perovskite SrTiO₃ with 1 Ti replaced by Hf in a supercell of 4 formula units (monodomain P1 phase in a (110) film, misfit strain um = -2%, pseudocubic axes a ≤ b, constant-strain conditions, T = 0 K) was studied in PBEsol (remark: the same calculation in r2SCAN+rVV10 missed its lab check; for one orientation of the dopants; seems to include a switch that may be irreversible; the cell is polar, so this may be a frozen ferroelectric's response; omits the quantum motion that keeps real SrTiO3 non-polar), where its permittivity between fields of ±1 MV/cm (normal to the film) equals 216, its polarization induced by 1 MV/cm (normal to the film, in the stiffer sense) equals 5.02 μC/cm² and its energy density stored at 1 MV/cm (normal to the film, in the stiffer sense) equals 2.42 J/cm³.

Within LDA, La/Ga co-doped CaTiO₃ perovskite (2 La replacing Ca and 2 Ga replacing Ti per 8 f.u.) (one quasi-random cell, stress-free, space group Pm, pseudocubic axes a ≤ b ≤ c, single domain at 0 K and fixed strain) (remark: the same calculation in r2SCAN+rVV10 missed its lab check; the perovskite cell's tilts and polarity may come from its cation order; the cell is polar, so this may be a frozen ferroelectric's response; r2SCAN+rVV10 overestimates undoped CaTiO3's permittivity) is found to have a permittivity between fields of ±1 MV/cm (along b) of 98.0, a polarization induced by 1 MV/cm (along b, in the stiffer sense) of 8.21 μC/cm², an energy density stored at 1 MV/cm (along b, in the stiffer sense) of 3.54 J/cm³, a polarization induced by 1 MV/cm (along b, in the softer sense) of 8.97 μC/cm² and an energy density stored at 1 MV/cm (along b, in the softer sense) of 3.85 J/cm³.

a rutile cell of 8 TiO₂ formula units in which silicon replaces 1 of the titanium atoms ((101) film coherently strained to MoO₂, space group P1, axes of the ideal rutile cell, single domain at 0 K and constant strain) was studied in LDA (remark: the same calculation in r2SCAN+rVV10 missed its lab check; the cell is polar, so this may be a frozen ferroelectric's response; undoped rutile TiO2 comes out much too soft), where its permittivity between fields of ±1 MV/cm (normal to the film) equals 61.5, its polarization induced by 1 MV/cm (normal to the film, in the stiffer sense) equals 5.29 μC/cm² and its energy density stored at 1 MV/cm (normal to the film, in the stiffer sense) equals 2.63 J/cm³.

Within LDA, rutile TiO2 with 1 Al for Ti and 1 Ta for Ti in 16 formula units (lowest arrangement found, stress-free, space group Fmmm, the ideal rutile cell's axes a ≤ b, single domain at 0 K and fixed strain) (remark: the same calculation in r2SCAN+rVV10 missed its lab check; undoped rutile TiO2 comes out much too soft) is found to have a permittivity between fields of ±1 MV/cm (along c) of 193, a polarization induced by 1 MV/cm (along c) of 16.99 μC/cm² and an energy density stored at 1 MV/cm (along c) of 7.96 J/cm³.

Within LDA, rutile TiO₂ with 4 Ti replaced by Ta, plus 1 Ti vacancy, per 12 formula units (lowest arrangement found, stress-free, space group Pmmm, the ideal rutile cell's axes a ≤ b, single domain at 0 K and fixed strain) (remark: the same calculation in r2SCAN+rVV10 missed its lab check; the rutile cell can't hold a distortion that may lower it; functionals disagree on whether it's polar; undoped rutile TiO2 comes out much too soft) is found to have a permittivity between fields of ±1 MV/cm (along c) of 143, a polarization induced by 1 MV/cm (along c) of 12.62 μC/cm² and an energy density stored at 1 MV/cm (along c) of 5.19 J/cm³.

Within LDA, a rutile TiO₂ supercell (16 formula units) containing 1 oxygen vacancy and 2 Al substituting for Ti (lowest arrangement found, (001) film at -2% biaxial strain, space group Fmm2, the ideal rutile cell's axes a ≤ b, single domain at 0 K and fixed strain) (remark: the same calculation in r2SCAN+rVV10 missed its lab check; the rutile cell can't hold a distortion that may lower it; functionals disagree on whether it's polar; the cell is polar, so this may be a frozen ferroelectric's response; undoped rutile TiO2 comes out much too soft) is found to have a permittivity between fields of ±1 MV/cm (normal to the film) of 183, a polarization induced by 1 MV/cm (normal to the film) of 16.08 μC/cm² and an energy density stored at 1 MV/cm (normal to the film) of 6.86 J/cm³.

Within PBEsol, rutile-phase TiO₂ containing 2 La in place of Ti and 2 Cl in place of O per 8 formula units (stress-free P1 phase, most stable arrangement tested, ideal rutile frame with a ≤ b, single-domain state at fixed strain and 0 K) (remark: the same calculation in r2SCAN+rVV10 missed its lab check; the rutile cell is probably only metastable; the rutile cell is partly reconstructed; undoped rutile TiO2 comes out much too soft) is found to have a permittivity between fields of ±1 MV/cm (along a) of 29.5, a polarization induced by 1 MV/cm (along a, in the stiffer sense) of 2.52 μC/cm², an energy density stored at 1 MV/cm (along a, in the stiffer sense) of 1.25 J/cm³, a polarization induced by 1 MV/cm (along a, in the softer sense) of 2.53 μC/cm² and an energy density stored at 1 MV/cm (along a, in the softer sense) of 1.26 J/cm³.

Within r2SCAN+rVV10 with PBEsol's Born charges and ε∞, a rutile TiO₂ supercell (8 formula units) containing 1 oxygen vacancy and 1 Mg substituting for Ti (coherent (110) epitaxy on MoO₂, most stable of the configurations tested, P1, ideal rutile setting with a ≤ b, single-domain state at 0 K, strain held fixed) (remark: this method missed its lab check; for one orientation of the dopants; the cell is polar, so this may be a frozen ferroelectric's response; undoped rutile TiO2 comes out much too soft) is found to have a permittivity between fields of ±1 MV/cm (normal to the film) of 38.4, a polarization induced by 1 MV/cm (normal to the film, in the stiffer sense) of 3.25 μC/cm² and an energy density stored at 1 MV/cm (normal to the film, in the stiffer sense) of 1.61 J/cm³.

the Ruddlesden-Popper form of Sr₃Ti₂O₇ (coherent (001) film at +1% biaxial strain, one I4/mmm domain, ideal R-P cell axes chosen so that a ≤ b, 0 K, strain held constant) was studied in LDA (remark: the same calculation in r2SCAN+rVV10 missed its lab check; functionals disagree on whether it's polar; its symmetry isn't settled), where its permittivity between fields of ±1 MV/cm (normal to the film) equals 25.0, its polarization induced by 1 MV/cm (normal to the film) equals 2.12 μC/cm² and its energy density stored at 1 MV/cm (normal to the film) equals 1.06 J/cm³.

TiO₂ (anatase, 16 f.u. cell, 1 Ce in place of Ti) (stress-free, space group C2, the ideal anatase cell's axes a ≤ b, single domain at 0 K and fixed strain) was studied in PBEsol (remark: the same calculation in r2SCAN+rVV10 missed its lab check; seems to include a switch that may be irreversible; the cell is polar, so this may be a frozen ferroelectric's response), where its permittivity between fields of ±1 MV/cm (along b) equals 86.6, its polarization induced by 1 MV/cm (along b, in the stiffer sense) equals 6.04 μC/cm², its energy density stored at 1 MV/cm (along b, in the stiffer sense) equals 2.94 J/cm³, its polarization induced by 1 MV/cm (along b, in the softer sense) equals 9.11 μC/cm² and its energy density stored at 1 MV/cm (along b, in the softer sense) equals 3.15 J/cm³.

rutile-phase TiO₂ containing 1 Sc in place of Ti and 1 F in place of O per 8 formula units (lowest-energy ordering found, stress-free Imm2 structure, ideal rutile setting with a ≤ b, clamped single-domain response at 0 K) was studied in PBEsol (remark: the same calculation in r2SCAN+rVV10 missed its lab check; undoped rutile TiO2 comes out much too soft), where its permittivity between fields of ±1 MV/cm (along b) equals 115, its polarization induced by 1 MV/cm (along b, in the stiffer sense) equals 10.05 μC/cm², its energy density stored at 1 MV/cm (along b, in the stiffer sense) equals 4.89 J/cm³, its polarization induced by 1 MV/cm (along b, in the softer sense) equals 10.06 μC/cm² and its energy density stored at 1 MV/cm (along b, in the softer sense) equals 4.97 J/cm³.

rutile TiO2 with 2 Ga for Ti and 1 O vacancy in 8 formula units (lowest arrangement found, (110) film clamped to the lattice of SnO2, space group P1, the ideal rutile cell's axes a ≤ b, single domain at 0 K and fixed strain) was studied in LDA (remark: the same calculation in r2SCAN+rVV10 missed its lab check; for one orientation of the dopants; the cell is polar, so this may be a frozen ferroelectric's response; undoped rutile TiO2 comes out much too soft), where its permittivity between fields of ±1 MV/cm (normal to the film) equals 32.3, its polarization induced by 1 MV/cm (normal to the film, in the stiffer sense) equals 2.76 μC/cm² and its energy density stored at 1 MV/cm (normal to the film, in the stiffer sense) equals 1.38 J/cm³.

Within PBEsol, an anatase cell of 8 TiO₂ units with 1 Al and 1 Sb occupying Ti positions (lowest-energy configuration in the search, zero-stress geometry, symmetry P4̄2m, a ≤ b along the parent anatase axes, single-domain crystal at constant strain, 0 K) (remark: the same calculation in r2SCAN+rVV10 missed its lab check) is found to have a permittivity between fields of ±1 MV/cm (along b) of 40.0, a polarization induced by 1 MV/cm (along b) of 3.45 μC/cm² and an energy density stored at 1 MV/cm (along b) of 1.72 J/cm³.

the Ruddlesden-Popper form of Sr₃Hf₂O₇ (stress-free, space group Cmc21, the ideal Ruddlesden-Popper cell's axes a ≤ b, single domain at 0 K and fixed strain) was studied in r2SCAN+rVV10 with PBEsol's Born charges and ε∞ (remark: not checked against measurements), where its permittivity between fields of ±1 MV/cm (along b) equals 27.4, its polarization induced by 1 MV/cm (along b, in the stiffer sense) equals 2.31 μC/cm², its energy density stored at 1 MV/cm (along b, in the stiffer sense) equals 1.16 J/cm³, its polarization induced by 1 MV/cm (along b, in the softer sense) equals 2.37 μC/cm² and its energy density stored at 1 MV/cm (along b, in the softer sense) equals 1.18 J/cm³.

perovskite SrTiO₃ with 4 Sr replaced by Ba in a supercell of 8 formula units (one quasi-random cell, (001) film clamped to the lattice of SrVO3, space group P42mc, pseudocubic axes a ≤ b, single domain at 0 K and fixed strain) was studied in LDA (remark: the same calculation in r2SCAN+rVV10 missed its lab check; for one orientation of the dopants; the cell is polar, so this may be a frozen ferroelectric's response; omits the quantum motion that keeps real SrTiO3 non-polar), where its permittivity between fields of ±1 MV/cm (normal to the film) equals 25.2, its polarization induced by 1 MV/cm (normal to the film, in the stiffer sense) equals 2.05 μC/cm² and its energy density stored at 1 MV/cm (normal to the film, in the stiffer sense) equals 1.02 J/cm³.

Within r2SCAN+rVV10 with PBEsol's Born charges and ε∞, perovskite SrTiO₃ with 1 Ti replaced by Ce in a supercell of 8 formula units (stress-free, space group R3, pseudocubic axes a ≤ b ≤ c, single domain at 0 K and fixed strain) (remark: this method missed its lab check; the cell is polar, so this may be a frozen ferroelectric's response; omits the quantum motion that keeps real SrTiO3 non-polar) is found to have a permittivity between fields of ±1 MV/cm (along c) of 55.3, a polarization induced by 1 MV/cm (along c, in the stiffer sense) of 3.88 μC/cm², an energy density stored at 1 MV/cm (along c, in the stiffer sense) of 1.87 J/cm³, a polarization induced by 1 MV/cm (along c, in the softer sense) of 5.74 μC/cm² and an energy density stored at 1 MV/cm (along c, in the softer sense) of 3.11 J/cm³.

rutile-structured TiO₂ with 2 scandium substituted for titanium and 2 interstitially incorporated lithium per 8 formula units (stress-free C2 phase, most stable arrangement tested, ideal rutile frame with a ≤ b, single-domain state at fixed strain and 0 K) was studied in r2SCAN+rVV10 with PBEsol's Born charges and ε∞ (remark: this method missed its lab check; the cell is polar, so this may be a frozen ferroelectric's response; undoped rutile TiO2 comes out much too soft), where its permittivity between fields of ±1 MV/cm (along c) equals 74.0, its polarization induced by 1 MV/cm (along c, in the stiffer sense) equals 5.70 μC/cm², its energy density stored at 1 MV/cm (along c, in the stiffer sense) equals 2.79 J/cm³, its polarization induced by 1 MV/cm (along c, in the softer sense) equals 7.23 μC/cm² and its energy density stored at 1 MV/cm (along c, in the softer sense) equals 3.79 J/cm³.

Within PBEsol, perovskite SrTiO3 with 1 Zr for Ti in 4 formula units ((110) film clamped to the lattice of SrRuO3, space group P1, pseudocubic axes a ≤ b, single domain at 0 K and fixed strain) (remark: the same calculation in r2SCAN+rVV10 missed its lab check; for one orientation of the dopants; seems to include a switch that may be irreversible; the cell is polar, so this may be a frozen ferroelectric's response; omits the quantum motion that keeps real SrTiO3 non-polar) is found to have a permittivity between fields of ±1 MV/cm (normal to the film) of 245, a polarization induced by 1 MV/cm (normal to the film, in the stiffer sense) of 19.90 μC/cm² and an energy density stored at 1 MV/cm (normal to the film, in the stiffer sense) of 5.66 J/cm³.

rutile TiO₂ with 2 Ti replaced by Sc and 2 by Sb in a supercell of 8 formula units (lowest arrangement found, stress-free, space group C2/m, the ideal rutile cell's axes a ≤ b, single domain at 0 K and fixed strain) was studied in r2SCAN+rVV10 with PBEsol's Born charges and ε∞ (remark: this method missed its lab check; undoped rutile TiO2 comes out much too soft), where its permittivity between fields of ±1 MV/cm (along b) equals 47.4, its polarization induced by 1 MV/cm (along b) equals 4.11 μC/cm² and its energy density stored at 1 MV/cm (along b) equals 2.06 J/cm³.

Within LDA, perovskite SrTiO3 ((001) film clamped to the lattice of BaSnO3, space group Ima2, pseudocubic axes a ≤ b, single domain at 0 K and fixed strain) (remark: the same calculation in r2SCAN+rVV10 missed its lab check; the cell is polar, so this may be a frozen ferroelectric's response; omits the quantum motion that keeps real SrTiO3 non-polar) is found to have a permittivity between fields of ±1 MV/cm (normal to the film) of 34.9, a polarization induced by 1 MV/cm (normal to the film) of 3.00 μC/cm² and an energy density stored at 1 MV/cm (normal to the film) of 1.50 J/cm³.

Within LDA, a (111) superlattice of rock-salt MgO and CaO (1 and 1 cation planes in turn, stress-free, space group R-3m, pseudocubic axes a ≤ b ≤ c, single domain at 0 K and fixed strain) (remark: not checked against measurements; r2SCAN+rVV10 misses the rise in permittivity seen in real (Be,Mg)O films) is found to have a permittivity between fields of ±1 MV/cm (normal to the layers) of 12.7, a polarization induced by 1 MV/cm (normal to the layers) of 1.03 μC/cm² and an energy density stored at 1 MV/cm (normal to the layers) of 0.51 J/cm³.

Within PBEsol, perovskite SrHfO₃ with 1 substitutional Ga_Hf and 1 interstitial H in 8 formula units (lowest-energy configuration found, zero stress, space group P1, pseudocubic axes a ≤ b ≤ c, single-domain response at 0 K and constant strain) (remark: not checked against measurements) is found to have a permittivity between fields of ±1 MV/cm (along c) of 31.7, a polarization induced by 1 MV/cm (along c, in the stiffer sense) of 2.72 μC/cm², an energy density stored at 1 MV/cm (along c, in the stiffer sense) of 1.36 J/cm³, a polarization induced by 1 MV/cm (along c, in the softer sense) of 2.73 μC/cm² and an energy density stored at 1 MV/cm (along c, in the softer sense) of 1.36 J/cm³.

Within PBEsol, TiO₂ (anatase, 8 f.u. cell, 1 Ge in place of Ti) (stress-free, space group P-42m, the ideal anatase cell's axes a ≤ b, single domain at 0 K and fixed strain) (remark: the same calculation in r2SCAN+rVV10 missed its lab check) is found to have a permittivity between fields of ±1 MV/cm (along b) of 45.9, a polarization induced by 1 MV/cm (along b) of 3.97 μC/cm² and an energy density stored at 1 MV/cm (along b) of 1.96 J/cm³.

Within r2SCAN+rVV10 with PBEsol's Born charges and ε∞, perovskite SrTiO₃ with 1 Ti replaced by Zr in a supercell of 4 formula units (monodomain (001) film commensurately strained to SrVO₃, P4 phase, a ≤ b in pseudocubic notation, fixed-strain conditions at 0 K) (remark: this method missed its lab check; for one orientation of the dopants; the cell is polar, so this may be a frozen ferroelectric's response; omits the quantum motion that keeps real SrTiO3 non-polar) is found to have a permittivity between fields of ±1 MV/cm (normal to the film) of 41.3, a polarization induced by 1 MV/cm (normal to the film, in the stiffer sense) of 3.40 μC/cm² and an energy density stored at 1 MV/cm (normal to the film, in the stiffer sense) of 1.67 J/cm³.

anatase TiO₂:Ga (4 Ga replacing Ti, 2 O vacancies, 8-formula-unit cell) (lowest-energy configuration found, relaxed to zero stress, space group P1, parent anatase axes with a ≤ b, single domain at 0 K and constant strain) was studied in LDA (remark: the same calculation in r2SCAN+rVV10 missed its lab check; the anatase cell is probably only metastable; the anatase cell is partly reconstructed), where its permittivity between fields of ±1 MV/cm (along b) equals 21.8, its polarization induced by 1 MV/cm (along b, in the stiffer sense) equals 1.84 μC/cm², its energy density stored at 1 MV/cm (along b, in the stiffer sense) equals 0.92 J/cm³, its polarization induced by 1 MV/cm (along b, in the softer sense) equals 1.85 μC/cm² and its energy density stored at 1 MV/cm (along b, in the softer sense) equals 0.93 J/cm³.

the Ruddlesden-Popper form of Sr₅Ti₄O₁₃ ((001) film at -0.5% biaxial strain, space group Ccce, the ideal Ruddlesden-Popper cell's axes a ≤ b, single domain at 0 K and fixed strain) was studied in PBEsol (remark: the same calculation in r2SCAN+rVV10 missed its lab check), where its permittivity between fields of ±1 MV/cm (normal to the film) equals 55.2, its polarization induced by 1 MV/cm (normal to the film) equals 4.80 μC/cm² and its energy density stored at 1 MV/cm (normal to the film) equals 2.38 J/cm³.

Within LDA, rutile TiO₂ with 1 Ti replaced by Al and 1 by Ta in a supercell of 8 formula units (lowest in energy of the configurations sampled, (110) film fully strained on MoO₂, Cm structure, undistorted rutile axes a ≤ b, monodomain at 0 K with strain held fixed) (remark: the same calculation in r2SCAN+rVV10 missed its lab check; for one orientation of the dopants; the cell is polar, so this may be a frozen ferroelectric's response; undoped rutile TiO2 comes out much too soft) is found to have a permittivity between fields of ±1 MV/cm (normal to the film) of 68.7, a polarization induced by 1 MV/cm (normal to the film) of 5.99 μC/cm² and an energy density stored at 1 MV/cm (normal to the film) of 2.96 J/cm³.

a rutile cell of 8 TiO₂ formula units in which germanium replaces 1 of the titanium atoms ((101) film coherently strained to SnO₂, space group P1, axes of the ideal rutile cell, single domain at 0 K and constant strain) was studied in LDA (remark: the same calculation in r2SCAN+rVV10 missed its lab check; the cell is polar, so this may be a frozen ferroelectric's response; undoped rutile TiO2 comes out much too soft), where its permittivity between fields of ±1 MV/cm (normal to the film) equals 71.3, its polarization induced by 1 MV/cm (normal to the film, in the stiffer sense) equals 6.10 μC/cm² and its energy density stored at 1 MV/cm (normal to the film, in the stiffer sense) equals 3.02 J/cm³.

Within PBEsol, perovskite BaTiO3 with 2 Sn for Ti in 8 formula units (one quasi-random cell, stress-free, space group Cm, pseudocubic axes a ≤ b ≤ c, single domain at 0 K and fixed strain) (remark: the same calculation in r2SCAN+rVV10 missed its lab check; the cell is polar, so this may be a frozen ferroelectric's response) is found to have a permittivity between fields of ±1 MV/cm (along b) of 49.7, a polarization induced by 1 MV/cm (along b, in the stiffer sense) of 3.36 μC/cm², an energy density stored at 1 MV/cm (along b, in the stiffer sense) of 1.62 J/cm³, a polarization induced by 1 MV/cm (along b, in the softer sense) of 5.26 μC/cm² and an energy density stored at 1 MV/cm (along b, in the softer sense) of 3.03 J/cm³.

Within r2SCAN+rVV10 with PBEsol's Born charges and ε∞, anatase TiO2 with 1 Al for Ti and 1 Cl for O in 16 formula units (lowest arrangement found, stress-free, space group P1, the ideal anatase cell's axes a ≤ b, single domain at 0 K and fixed strain) (remark: this method missed its lab check; the cell is polar, so this may be a frozen ferroelectric's response) is found to have a permittivity between fields of ±1 MV/cm (along b) of 83.0, a polarization induced by 1 MV/cm (along b, in the stiffer sense) of 6.35 μC/cm², an energy density stored at 1 MV/cm (along b, in the stiffer sense) of 3.03 J/cm³, a polarization induced by 1 MV/cm (along b, in the softer sense) of 8.18 μC/cm² and an energy density stored at 1 MV/cm (along b, in the softer sense) of 3.21 J/cm³.

perovskite SrTiO₃ with 1 Ti replaced by Zr in a supercell of 4 formula units (monodomain P1 phase in a (001) film, misfit strain um = +3%, pseudocubic axes a ≤ b, constant-strain conditions, T = 0 K) was studied in r2SCAN+rVV10 with PBEsol's Born charges and ε∞ (remark: this method missed its lab check; for one orientation of the dopants; the cell is polar, so this may be a frozen ferroelectric's response; its symmetry isn't settled; omits the quantum motion that keeps real SrTiO3 non-polar), where its permittivity between fields of ±1 MV/cm (normal to the film) equals 112, its polarization induced by 1 MV/cm (normal to the film, in the stiffer sense) equals 8.54 μC/cm² and its energy density stored at 1 MV/cm (normal to the film, in the stiffer sense) equals 3.25 J/cm³.

Within PBEsol, the Ruddlesden-Popper form of Ba₂SnO₄ (stress-free, space group I4/mmm, the ideal Ruddlesden-Popper cell's axes a ≤ b, single domain at 0 K and fixed strain) (remark: not checked against measurements) is found to have a permittivity between fields of ±1 MV/cm (along b) of 22.8, a polarization induced by 1 MV/cm (along b) of 1.93 μC/cm² and an energy density stored at 1 MV/cm (along b) of 0.95 J/cm³.